{"compound": "La3AlC", "space_group": "Pm-3m", "method": "r2SCAN+rVV10", "mean atomic volume [Å³ per atom]": 28.1}
{"compound": "Hf2O9As2", "space_group": "Cmce", "method": "r²SCAN", "mean atomic volume [Å³ per atom]": 14.1}
{"compound": "Zn5Cs12GeSe12", "space_group": "P1", "method": "r2SCAN+rVV10", "mean atomic volume [Å³ per atom]": 36.0}
{"compound": "Ni5Co4Mn", "space_group": "Cmmm", "method": "r²SCAN", "mean atomic volume [Å³ per atom]": 10.9}
{"compound": "V2Ag6C", "space_group": "P-3m1", "method": "r²SCAN", "mean atomic volume [Å³ per atom]": 15.2}
{"compound": "Al5Ag3S9", "space_group": "Cc", "method": "r2SCAN+rVV10", "mean atomic volume [Å³ per atom]": 21.0}
{"compound": "Ag3Al2Si3BO12", "space_group": "Cc", "method": "HSE", "mean atomic volume [Å³ per atom]": 16.9}
{"compound": "Ti6Rb2O13", "space_group": "C2/m", "method": "r²SCAN", "mean atomic volume [Å³ per atom]": 13.0}
{"compound": "Hf7BiO16", "space_group": "P1", "method": "r²SCAN", "mean atomic volume [Å³ per atom]": 11.4}
{"compound": "TiRa4O6", "space_group": "I4/mmm", "method": "r2SCANh", "mean atomic volume [Å³ per atom]": 18.8}
{"compound": "Ga2Cu2Ca5As4S2", "space_group": "R3m", "method": "r2SCAN+rVV10", "mean atomic volume [Å³ per atom]": 21.6}
{"compound": "SmNaS2", "space_group": "I41/amd", "method": "r2SCAN+rVV10", "mean atomic volume [Å³ per atom]": 23.0}